DFT results

Compound & Symmetry & Method & Remark & ΔEf [eV/atom] & expt. \\
\hline
SiSe2 & P-3m1 & rev-vdW-DF2 & - & -0.32 & SiSe2 (phase not stated): formation enthalpy = -177.6 kJ/mol (single crystal, 298.15 K, fluorine combustion calorimetry) \\
ordered Sn0.2Ge0.8Se0.6Te0.4 & R3m & PET-OMAD-S (machine-learned potential) & - & -0.21 & - \\
Cu2V3BiO8 & P-1 & PBE+U & - & -1.83 & - \\
Li3In2Bi2 & C2/m & r2SCAN & doubtful: it includes the strain energy of another functional's geometry & -0.22 & - \\
ordered Sn0.75Ge0.25Se2 & P2/m & PBE+D3(BJ) & - & -0.30 & - \\
Ga4NP2As & R3m & LDA & doubtful: it includes the strain energy of another functional's geometry & -0.25 & - \\
PdNi2 & P-3m1 & PBEsol & - & 0.08 & - \\
ScBN2 & Cm & LDA & doubtful: it includes the strain energy of another functional's geometry & -1.59 & - \\
AgIr3Ni2 & P3m1 & PET-OMat-S (machine-learned potential) & - & 0.18 & - \\
MoW6Co & P-6m2 & PBE & doubtful: it includes the strain energy of another functional's geometry & 0.46 & - \\
TiNbSe4 & P-6m2 & PBE & doubtful: it includes the strain energy of another functional's geometry & -0.94 & - \\
ZrTaSi2 & Pmc21 & PET-OMat-S (machine-learned potential) & - & -0.68 & - \\
Ru2NiCu & R3m & SCAN & doubtful: it includes the strain energy of another functional's geometry & 0.17 & - \\
In6GaPAs6 & Imm2 & LDA & - & -0.22 & - \\
FeMn & P4/mmm & SevenNet-0 (machine-learned potential) & - & 0.03 & - \\
ordered ZnS0.5Se0.5 & I-42m & r2SCAN & doubtful: it includes the strain energy of another functional's geometry & -0.91 & - \\
ZrSiO4 & P-4m2 & PBE & - & -2.54 & ZrSiO4 (phase not stated): formation enthalpy = -2033.4 kJ/mol (298 K) \\
AgAlSeS & I212121 & MACE-MPA-0 (machine-learned potential) & - & -0.69 & - \\
BiTaO4 & I41/a & PBE & doubtful: it includes the strain energy of another functional's geometry & -2.20 & - \\
4H-SiC & P63mc & PET-OMat-S (machine-learned potential) & - & -0.26 & formation enthalpy = -66.6 kJ/mol (4H) \\
LiCaIn2 & F-43m & MACE-MPA-0 (machine-learned potential) & - & -0.31 & - \\
HfSi2C2Sn & Imm2 & r²SCAN+rVV10 & doubtful: it includes the strain energy of another functional's geometry & -0.04 & - \\
ordered HgSe0.2Te0.8 & Imm2 & PBE & doubtful: it includes the strain energy of another functional's geometry & -0.20 & - \\
Ga7P5As2 & R3m & LAK & doubtful: it includes the strain energy of another functional's geometry & -0.54 & - \\